{"compound": "GaAl4N5", "space_group": "Immm", "system": "(001) surface, 7.2 Å film", "method": "HSE06", "mean nearest-neighbour distance [Å]": 1.940, "film thickness t from the outermost nuclear positions [Å]": 5.690, "separation of the closest pair of atoms [Å]": 1.901}
{"compound": "AcIrCoO6", "space_group": "P312, trigonal", "method": "PBEsol", "spin polarisation near the Fermi level [%]": -5.93, "largest atomic spin magnetic moment [μB]": 0.812}
{"compound": "CoS2Cl2", "space_group": "C2/m, monoclinic", "system": "P_S defect (3-fold site), 1 in 12", "method": "r2SCAN+rVV10", "net μ_spin per cell [μB]": 1, "largest atomic spin magnetic moment [μB]": 0.269}
{"compound": "YCu4", "space_group": "I4/mmm", "system": "(001) surface, 4.4 Å film", "method": "HSE06", "calculated E_gap [eV]": 0.00}
{"compound": "RuP3", "space_group": "P-1", "system": "Te substituting for P (site 4 of 6), 1 in 36", "method": "rev-vdW-DF2", "calculated max. energy gap near EF [eV]": 0.901, "calculated HOMO-LUMO energy gap ΔEHL [eV]": 0.000}
{"compound": "Sr6Y3CdAg5", "space_group": "C2/m, monoclinic", "system": "far pair", "method": "CHGNet 0.3.0 (machine-learned potential)", "pairwise interaction energy ΔE_int (positive = repulsive) [eV]": -0.008}
{"compound": "Pb5Sn2Se2Te5", "space_group": "Cm, monoclinic", "system": "Ga_Pb defect (site 5 of 5), 1 in 15", "method": "PET-OMat-S (machine-learned potential)", "substitutional energy [eV]": 0.47}
{"compound": "AlVO4", "space_group": "C2/m", "system": "(001) surface, 12.1 Å film", "method": "HSE06", "calculated direct band gap [eV]": 3.592}